Calculated properties

Measurements on BeSe (zincblende, F-43m) find a smallest direct gap of 5.5 eV (direct gap at zone centre). At the HSE06 hybrid DFT level, wurtzite BeSe in P63mc shows a computed minimum direct energy gap of 4.994 eV.

According to r2SCAN meta-GGA, cubic Ba2AlBiO6 in Fm-3m, cubic (in the Ba2ScBiO6 lattice) has a computed energy band gap of 0.00 eV.

At the HSE06 hybrid DFT level, tetragonal Ti3Fe2Ga in P4/mmm, tetragonal shows a c33 of 221.1 GPa, a c44 of 116.0 GPa, a Poisson's ratio (Voigt–Reuss–Hill average) of 0.260, a polycrystalline longitudinal elastic wave velocity vl of 6.814 km s⁻¹, an aggregate shear-wave velocity VS of 3.882 km s⁻¹ and a Debye temperature from elastic constants of 539.1 K.

At the r2SCAN meta-GGA level, MoSi2-type Au2Al (+0.8% [110] uniaxial strain) shows a unit-cell edge length a of 3.354 Å, a lattice parameter c of 8.761 Å, a calculated density of 14.18 g/cm³, a nearest-neighbor distance averaged over all atoms of 2.730 Å, a distance from aluminum to the closest atom in its first coordination shell of 2.730 Å and a longest Al–neighbour distance in the first coordination sphere of 3.354 Å.

At the vdW-DF2 level, trigonal TaMoSe3Te in P3m1, trigonal shows a cell volume per atom of 25.8 Å³ per atom.

At the r2SCAN meta-GGA level, rhombohedral Ga3VO7 in R3m, rhombohedral shows a static relative permittivity of 9.9.

According to rev-vdW-DF2, CaAu2Te2 in P-3m1 (remark: without LO-TO splitting) has an ω_max(Γ) of 178 cm-1.

According to DFT (PBEsol), trigonal VSi4C5 in P3m1, trigonal has a softest optical mode frequency at q = 0 (negative if unstable) of 101.4 cm-1.